Formula	Symmetry	Case	Method	Result
InSnBa2	Cm	-	r²SCAN	ΔEf -0.56 eV atom⁻¹
CoNaCs2C6N6	Fm-3m	+2.4% (001) biaxial strain	WC	computed VBM–CBM gap 4.24 eV
hexagonal MoTe2	-	-	HSE	electron band mass 0.48 m_e
Nb2CrMn	Fm-3m	-	SCAN	average volume per atom 14.3 Å3/atom